First-principles data

formula, system, method, Voronoi spin population of the atom [electrons]
Si, "point defect Ti_i, charge +2, spin 1, about C3v symmetry, nucleus: Si with 4 Si at 2.36 to 2.47 Å and 1 Ti at 2.74 Å, 2.74 Å from the atom with the most spin, mean of 3 alike", PBEsol on HSE06 geometries, 0.067